optPBE-vdW gives the (101̄0) surface of SnInBr₃ (R3̄, rhombohedral) (film 4.5 angstroms in thickness) a conduction band minimum below the vacuum level of 3.07 eV.
HSE06 gives the (10-10) surface of PbSnS2 (P-3m1) (8.3 Å film) a conduction band minimum below the vacuum level of 3.80 eV.